Simulation summary

(10-14) CoCl2 with one additional CoCl2 unit, reaction Co* + Cl* + HNMe2(g) → Co(NMe2)* + HCl(g) at the added Co atom (originally bonded to 4 Cl), surface area of 1.49 nm² per cell / RPBE//r2SCAN+rVV10 (remark: not checked against measurements; its electronic state is in doubt) / ΔE_uptake of the ligand: 0.59 eV
intermetallic RhAl (Pm-3m, cubic), under [110] uniaxial tensile stress / r²SCAN / strain energy at 1% tensile strain: 1.3 meV/atom / strain energy at 2.5% tensile strain: 7.6 meV/atom / strain energy at 5% tensile strain: 28.9 meV/atom / strain energy at 7.5% tensile strain: 61.8 meV/atom
α-cristobalite SiO2(101) slab bearing 4.9 single silanols (≡Si-OH) per square nanometer of surface, band of the Si-O stretch of OH bonded to Si (2 modes per cell) at the reacting site after the step Ge-O-H* + Hf(NMe2)4 → Ge-O-Hf(NMe2)3* + HNMe2 (earlier: GeCl4 binds at O-H and loses Cl as HCl, then H2O replaces the grafted group's Cl with OH, releasing HCl (three times)), in-plane cell area of 1.6 nm² / r2SCAN+rVV10 (remark: such values missed their lab check in r2SCAN+rVV10; the product may have lower forms) / harmonic wavenumber of the lowest mode in the band: 938 cm⁻¹ / upper end of the band's harmonic frequency range: 955 cm⁻¹ / harmonic frequency ω seen with the IR field perpendicular to the surface plane: 954 cm⁻¹ / harmonic frequency ω as probed by a surface-parallel IR field: 941 cm⁻¹
aluminum nitride (AlN), pair made of a zirconium-on-aluminum substitution and a nitrogen vacancy, charge state +1, total spin 1/2, point group approx. Cs / HSE06 / total spin population on the Al atoms: 0.33 electrons / total spin population on the N atoms: 0.21 electrons / total spin population on the Zr atoms: 0.46 electrons
alpha-Al2O3, mercury-on-aluminum substitution, charge 0, spin 1/2, about C1 symmetry, nucleus: Al with 6 O at 1.84 to 1.97 Å, 1.89 Å from the atom with the most spin / PBEsol on HSE06 geometries (remark: the isotropic part lacks core polarization) / ²⁷Al isotropic hyperfine coupling constant: -6.37 MHz / ²⁷Al anisotropic hyperfine constant b (A∥ = a + 2b): 0.33 MHz
(100) silicon with a 2×1 dimer reconstruction and every dimer atom singly Cl-terminated, etch step (*Si)2(*SiCl)SnCl → the surface without it + SnCl2(g) (SnCl2 leaving, with its neighbour's Cl; Sn in place of the reacting Si atom), simulation cell of 1.18 nm² / rev-vdW-DF2//r2SCAN+rVV10 (remark: r2SCAN+rVV10 missed its lab check on barriers; for the first to leave a perfect terrace; other bonds change too; the saddle may be that of another motion) / largest forward energy span between any two states of the reaction profile, including desorption: 3.85 eV
gas-phase reaction of Al(N(CH3)2)3 with atomic oxygen to form Al(CH3NCH2)(N(CH3)2)2 and OH / transition-state theory with Eckart tunneling on PBE0-D3(BJ)//ωB97X-D3(BJ) (remark: in ωB97M-V at 300 °C it's limited by collisions, so only an upper bound; overstated, as the saddle lies below the reactants; the pair may be trapped as a complex) / decadic logarithm of the reaction rate constant in cm³ per molecule per second at 100 °C in the high-pressure limit: -9.2 / decadic logarithm of the reaction rate constant in cm³ per molecule per second at 200 °C in the high-pressure limit: -9.2 / decadic logarithm of the reaction rate constant in cm³ per molecule per second at 300 °C in the high-pressure limit: -9.1 / decadic logarithm of the reaction rate constant in cm³ per molecule per second at 400 °C in the high-pressure limit: -9.1
intermetallic ZrAl (Cmcm, orthorhombic), O at a vacancy of Al near Al on Zr's site / r2SCAN + defect scattering theory (remark: not checked against measurements; may depend on the cell's size) / orientationally averaged specific residual resistivity (dilute limit): 80.1 μΩ cm per at.% / a-axis residual resistivity per atomic percent in the dilute limit: 34.3 μΩ cm per at.% / specific residual resistivity along the b axis (dilute limit): 107 μΩ cm per at.% / dilute-limit defect resistivity per at.% for current along c: 99.4 μΩ cm per at.%